Formula, Symmetry, System, Functional, Remark, Result
amorphous SiO2 with 4.1 OH per 100 Å² of surface, -, "reaction Ru(dmbd)(CO)3 → Ru(dmbd)(CO)2* + CO (Ru(dmbd)(CO)3 = tricarbonyl(2,3-dimethylbutadiene)ruthenium) at a full inhibitor layer of acetic acid (bound by AcOH + OH* → C2H3O2* + H2O; 3.4 per nm²), less one molecule per cell,, 1.45 nm² cell, gas at 10 Pa", transition-state theory on HSE06-D3(BJ)//r2SCAN+rVV10, not checked against measurements; one patch of a glass that a learned potential made; the slab has a lower form; with estimated vibrations, "log10 of the first-order rate constant for reaction of the adsorbed species, in s⁻¹, at 250 °C -3.9"
gas-phase dissociation dmap → (CH3)2NCH2CHCH3 + O, -, parent molecule: 1-dimethylamino-2-propoxyl radical, r2SCAN-D4//ωB97X-D3(BJ), not checked against measurements, BDE at 0 K 4.22 eV
phosphorus substituted for aluminum at the (101)[010] symmetrical tilt grain boundary in theta-CuAl2, -, "substituting for Al 2.0 Å from the boundary plane, one solute atom per 0.92 nm²", r2SCAN, not checked against measurements; a lower structure of the clean boundary exists; the solute relaxes over 1 Å off that site, E_seg relative to a substitutional site in bulk CuAl2 (negative if bound) 0.31 eV
amorphous In-Ga-Zn oxide (In:Ga:Zn = 4:1:1), -, "O atom (neighbours In at 2.10 Å (which has 6 O), In at 2.11 Å (5 O), Zn at 2.14 Å (4 O), In at 2.18 Å (4 O); 2.7 Å from the defect) at an O vacancy (charge 0; the missing O was bonded to 3 In and 1 Zn; nearest metals Zn at 1.9 Å, In at 2.0 Å, In at 2.1 Å, In at 2.3 Å and In at 3.7 Å), 1 eV broadening, energy scale calibrated to ZnO's measured peak", LAK with a full core hole on r2SCAN geometries, such values missed their lab check; a learned potential made the glass; it may ionize in a larger cell, "E_onset (O K-edge, σ = 0.25 Mb) 530.55 eV; normalized first moment of the O K-edge XAS spectrum over 528–548 eV 538.23 eV; energy position of peak 1 of 4 in the O K-edge X-ray absorption near-edge structure 533.0 eV; O K-edge absorption peak energy (2nd of 4 peaks) 538.0 eV; E_peak (O K-edge absorption, peak 3 of 4) 540.2 eV; O K-edge XANES peak energy (peak 4 of 4) 543.4 eV"
titanium disilicide, Fddd, "self-supporting film (orientation (111), thickness 0.5 nm), with a the shortest axis and c the longest, 8 atomic layers, both faces Si-terminated and cut 0.28 Å above the next Si layer, 300 K, current along [1-10]", RPBE on rescaled r2SCAN geometries, not checked against measurements; partly reconstructed from the ideal cut, ballistic conductance per width G/W at -0.2 eV relative to the Fermi level 2.16 G₀/nm; ballistic conductance per width G/W at -0.1 eV relative to the Fermi level 2.37 G₀/nm; ballistic conductance per width G/W at +0.1 eV relative to the Fermi level 1.76 G₀/nm; ballistic conductance per width G/W at +0.2 eV relative to the Fermi level 1.58 G₀/nm
gaseous ReBr3, -, name: rhenium tribromide, ωB97X-D3(BJ), -, minimum center–ligand bond length r(Re–Br) 2.379 Å; longest Re(center)–Br(ligand) distance 2.388 Å; θ_min(Br–Re–Br) 97 deg; largest ∠Br–Re–Br 132 deg
"free-standing Hf0.5Zr0.5O2 slab (parent phase: non-polar orthorhombic Pbcn, orientation: (111), cation layers: 3)", -, "indexed on a 4.9 × 5.7 × 5.2 Å cell, Hf and Zr in alternate planes, bare", r2SCAN+rVV10, not checked against measurements; it may have no barrier to the lower form; only metastable, surface energy (mean of both faces) 1.60 J/m^2; energy measured from that of the bulk P21/c monoclinic structure 934.6 meV per cation; ΔE above the lowest-energy configuration found for the same film 83 meV per cation; vacuum-level difference ΔE_vac between the two sides (absolute value) 0.09 eV
the gas-phase ligand exchange TiBr4 + AlH(CH3)2 → TiHBr3 + Al(CH3)2Br, -, -, PW6B95-D3(BJ)//ωB97X-D3(BJ), not checked against measurements, enthalpy of reaction at 298 K 6.7 kJ/mol
carbon, Fd-3m, "substitutional arsenic dopant, net spin 0 μB at charge +1 and 1 μB at charge 0", DD-r2SCAN, -, generalised configuration coordinate offset ΔQ between the +1 and 0 charge states 0.70 amu^½ Å; maximum atomic displacement between charge states +1 and 0 0.07 Å
aqueous cleavage of the Sb-O bond of Sb(OH)2-OSb(OH)2 (a cluster model of the native oxide of a III-V compound of Sb) by H3PO4, -, "3 further explicit waters, etchant at 1 mol/L, associative path", r2SCAN-D4/SMD//B3LYP-D4, this method missed its lab check; the change with temperature is unreliable, per-bond log10 TST rate (rate in s⁻¹) for 1 M etchant at T = 80 °C 9.5; per-bond log10 TST rate (rate in s⁻¹) for 1 M etchant at T = 160 °C 7.9
monoclinic hafnium oxide, -, "substitutional sodium on the hafnium site, charge -2, spin 1/2, about C1 symmetry, nucleus: O with 2 Hf at 2.04 to 2.10 Å, 1 O at 2.15 Å and 1 Na at 2.36 Å, with the most spin", r2SCAN on HSE06 geometries, this charge is never the stable one, ¹⁷O quadrupole coupling constant -11.0 MHz; local spin population from Voronoi analysis 0.656 electrons
"Pbcn-phase HfO2 with Al and Nb substituting 12.5% and 12.5% of the cations, respectively", -, "stress-free, one quasi-random Hf24Al4Nb4O64 cell", PBEsol, not checked against measurements, shortest lattice parameter of the pseudocubic cell 4.835 Å; intermediate axis length of the pseudocubic unit cell 5.116 Å; pseudocubic long-axis length 5.649 Å
the gas-phase dissociative electron attachment e⁻ + SnClBr → SnBr⁻ + Cl, -, -, ωB97M-V//ωB97X-D3(BJ), not checked against measurements, minimum energy thermochemically required for the reaction at 0 K 2.50 eV
"free-standing monolayer h-BN with a four-atom hole (one N and its three neighbours) whose 6 rim atoms each carry one H, plus one adsorbed Na atom", -, -, HSE06+rVV10 on r2SCAN+rVV10 geometries, not checked against measurements, penetration barrier through the sheet from the landing site 1.34 eV
SiO2 glass with six Si atoms per OH group (represented by Si36O75H6), -, "reaction Si-OH + NH3 → Si-NH2 + H2O of one molecule with one Si-OH bond, at one 1.61 Å bond picked as typical, with the attacked Si bonded to 4 O, and the leaving O to 1 H and 1 Si at an angle of 123° to the bond, at the transition state", r2SCAN+rVV10, the glass is a bond-switching model, imaginary wavenumber ν̃‡ with the spectator glass atoms fixed 1064 cm⁻¹; Si···O separation of the attacked centre and the leaving atom 1.95 Å; distance of the molecule's nitrogen atom from the attacked silicon atom 1.80 Å; r(N_mol···H_transferred) 1.29 Å; O(leaving)–H(transferred) distance 1.22 Å
the reaction Mo(CH3C(CH2)(CH3)N)((CH3)3CN)(N(CH3)2)2* → Mo((CH3)3CN)(N(CH3)2)2* + CH3C(CH2)(CH3)N* on Mo(110), -, -, optB88-vdW//rev-vdW-DF2, this method puts whole depositions too far uphill, reaction energy with each species adsorbed separately -1.57 eV
W in place of one Sc atom 4.8 Å below the Sc-terminated ScSi(010) surface, -, axes c < a < b, r2SCAN+rVV10 on rescaled rev-vdW-DF2 geometries, "the same calculation in rev-vdW-DF2 missed its lab check on pure metals; run without spin, though it may be magnetic", W-for-Sc substitution energy vs. solid tungsten and scandium 2.24 eV
product complex (PC) for the abstraction TaI5(g) + CH3(g) → TaI4(g) + CH3I(g), -, doublet, ωB97M-V//ωB97X-D3(BJ), not checked against measurements; strong spin-orbit coupling is left out, "H(298 K) − ΣH(free reactants, 298 K) -109.0 kJ/mol"
joint attack of HF and H3O⁺ in water that cleaves the Ge–O bond of Ge(OH)3-OSi(OH)3 (a molecular model of SiGe oxide), -, "3 further explicit waters, etchant at 1 mol/L, its parts already together, associative path", PBE0-D3(BJ)/SMD//B3LYP-D4, this method missed its lab check; the change with temperature is unreliable, log10 of the per-bond transition state theory rate in s⁻¹ at 80 °C with 1 M preformed etchant complex 6.3
amorphous In-Zn oxide (In:Zn = 1:2), -, "O atom (bonded to 3 In and 1 Zn; to 4 In without the defect; 2.19 Å from the defect) at an O vacancy (charge +2; the missing O was bonded to 1 In and 3 Zn; nearest metals Zn at 2.0 Å, Zn at 2.2 Å, In at 2.4 Å, Zn at 2.7 Å and Zn at 3.3 Å)", r2SCAN, "not checked against measurements; a learned potential made the glass; includes a lasting rearrangement of the glass; without the cell's charged background, about 0.2 eV higher per unit of positive charge; with the core hole its sign may differ", O 1s XPS binding energy shift (initial-state approximation) referenced to the mean of all O sites in the defect-free film 0.09 eV; initial-state chemical shift of the O 1s XPS binding energy from the same atom's defect-free value -0.06 eV
4H-SiC, P63mc, "F on C's site next to a vacancy of Si, on the hexagonal site of Si and the quasi-cubic site of C, net spin 2 μB at charge +1 and 1 μB at charge 0, in a metastable form at charge 0", r2SCAN, such values missed their lab check, free-to-bound emission linewidth at 0 K (hole capture in charge state 0) 0.36 eV
amorphous In-Ga-Zn oxide (In:Ga:Zn = 1:1:2), -, "O atom (bonded to 3 In and 1 Zn; 3.89 Å from the defect) at interstitial H (charge -1; as a hydroxyl; nearest metals Zn at 2.3 Å, Zn at 2.4 Å, In at 2.5 Å, Zn at 2.8 Å and Zn at 3.1 Å)", LAK on r2SCAN geometries, "such values missed their lab check; a learned potential made the glass; metals trap two of the electrons, and in HSE06 such forms are almost never as stable as charge +1", ¹⁷O NMR quadrupolar coupling parameter C_Q -2.61 MHz
amorphous In-Ga-Zn oxide (In:Ga:Zn = 4:2:3), -, "Ga atom (bonded to 4 O at 1.79 to 1.94 Å), defect-free, quenched sample 6", HSE06 on r2SCAN geometries, "such values missed their lab check; a learned potential made the glass; the sign means little, as η is near 1", ⁷¹Ga quadrupolar coupling constant C_Q -27.2 MHz
gas-phase reaction Ti(MeCp)(OEt)3 → Ti(MeCp)(OEt)2 + OEt, -, -, CCSD(T)//PBE0-D3(BJ), not checked against measurements, bond-breaking enthalpy at 298 K 375.3 kJ/mol
formation of HF and SiH2(OH)(SiH3) from SiH2F(SiH3) and H2O in aqueous solution, -, "undissociated molecules at 1 mol/L in pure water, no explicit solvent", ωB97M-V/C-PCM//B3LYP-D4, checked against only a few measurements, Gibbs free energy of reaction at 25 °C 29.2 kJ/mol
isolated system of one neutral sodium atom and one neutral palladium atom, -, "lowest electronic state found, positive if the Pd end is positive", scalar-relativistic r2SCAN, -, electric dipole moment at an internuclear distance of 0.5 Å 2.37 D; electric dipole moment at an internuclear distance of 0.6 Å 0.44 D; electric dipole moment at an internuclear distance of 0.7 Å -1.06 D; electric dipole moment at an internuclear distance of 0.8 Å -1.41 D; electric dipole moment at an internuclear distance of 0.9 Å -1.31 D; electric dipole moment at an internuclear distance of 1 Å 2.70 D
cyclo[C(C(CH)(CH3))CHCHC(CH3)CHCH]_ad + O_ad → cyclo[C(C(CH)(CH3))CHCHC(CH2)CHCH]_ad + OH_ad on the (10-11) surface of Ru, -, -, rev-vdW-DF2, -, "dTS(C-H), breaking bond 1.44 Å; H-O bond length in the transition state (forming bond) 1.31 Å; ν‡ (magnitude of the imaginary frequency, fixed slab) 1485 cm⁻¹; Bader charge on the adsorbate in the transition state (net) -1.54 e; ZPE difference between transition state and initial state -0.22 eV"
tetragonal P42/nmc HfO2 with Sr substituting 3.12% of the cation sites and charge-compensating vacancies on 1.56% of the O sites, -, "clamped to the polar phase's (111) plane at +2% biaxial strain, in its own lowest orientation, one quasi-random Hf31SrO63 cell", r2SCAN, "the same calculation in r2SCAN+rVV10 missed its lab check; the tetragonal cell is distorted, and is tetragonal only on average", mean static dielectric constant at fixed strain 32.8; clamped static out-of-plane κ for a fourfold axis about 55° to the film normal 31.8; smallest principal component of the clamped static dielectric tensor 19.5; intermediate principal clamped static permittivity ε^S 30.5; largest eigenvalue of the static dielectric tensor at fixed strain 48.4
melt-quenched amorphous InGaZnO4 (quench rate 270 K/ps), -, "O atom (bonded to 2 In and 2 Zn; to 3 In and 1 Zn without the defect; 1.69 Å from the defect) at an O vacancy (charge +2; the missing O was bonded to 2 In and 2 Zn; nearest metals Zn at 1.6 Å, Zn at 1.9 Å, In at 2.5 Å, In at 2.6 Å and Ga at 3.0 Å)", r2SCAN, such values missed their lab check; a learned potential made the glass; includes a lasting rearrangement of the glass, ¹⁷O NMR quadrupolar coupling parameter C_Q -2.91 MHz; electric field gradient asymmetry parameter 0.66
"CH2OH(a) → CH2(a) + OH(a), RhAl(110), Al/Rh termination", -, -, rev-vdW-DF2, not checked against measurements, reaction energy with each species adsorbed separately -0.38 eV
reaction CuHF(g) + e⁻ → CuF⁺(g) + H⁻(g) + e⁻, -, -, ωB97M-V//ωB97X-D3(BJ), not checked against measurements, minimum energy thermochemically required for the reaction at 0 K 11.49 eV
Si3Ge in the P-4m2 structure with 2.08% substitution of Ge by As (2.5×10²⁰ cm⁻³), -, "ordered alloy, periodic array of neutral dopants, at the undoped r2SCAN lattice, no spin-orbit coupling", r2SCAN, not checked against measurements, energy of the conduction valley at 0.33 of the way from Γ to Z relative to the band edge (undoped host) 0.189 eV; change on doping in the energy of the conduction valley at 0.33 of the way from Γ to Z relative to the band edge 0.019 eV